C6H6 adsorbed on Mo(110) by RPBE//rev-vdW-DF2 (remark: the same calculation in rev-vdW-DF2 missed its lab check on binding energies) => harmonic free energy of adsorption at 10 Pa (200 °C) 0.23 eV, harmonic free energy of adsorption at 10 Pa (300 °C) 0.49 eV, harmonic free energy of adsorption at 10 Pa (400 °C) 0.74 eV